Q: What does HSE06 give for AuVO4 in Cc?
A: The calculated electronic band gap of a single layer is 3.15 eV.

Q: What does HSE06 give for triclinic S₄At₂O₁₅ in P1?
A: The calculated electronic band gap of a single layer is 3.80 eV.

Task: estimate the r2SCAN+rVV10 result for Co2NbSe3 in P21/m.
Answer: calculated electronic band gap of a single layer 0.18 eV

Q: What does HSE06 give for VF4 in Pmna?
A: The calculated electronic band gap of a single layer is 4.04 eV.

Q: What does r2SCAN+rVV10 give for orthorhombic AlHS in Pnnm?
A: The calculated electronic band gap of a single layer is 4.33 eV.

Task: estimate the r2SCAN+rVV10 result for Nb2CSeS in P3m1.
Answer: calculated electronic band gap of a single layer 0.00 eV

Q: What does HSE06 give for monoclinic TlPaI₆ in C2/m?
A: The calculated electronic band gap of a single layer is 2.53 eV.

Task: estimate the r2SCAN+rVV10 result for orthorhombic RuOCl₂ in Immm.
Answer: calculated electronic band gap of a single layer 0.90 eV and calculated smallest direct gap of the isolated layer 0.95 eV

Task: estimate the HSE06 result for trigonal TlS₂O₆F₂ in P3̄.
Answer: calculated electronic band gap of a single layer 1.36 eV

Q: What does HSE06 give for LuTeCl in Pmmn?
A: The calculated electronic band gap of a single layer is 1.89 eV.

Q: What does HSE06 give for monoclinic MgPuBr₄ in P2/m?
A: The calculated electronic band gap of a single layer is 0.84 eV.

Task: estimate the HSE06 result for CaGeI4 in C2/m.
Answer: calculated electronic band gap of a single layer 3.27 eV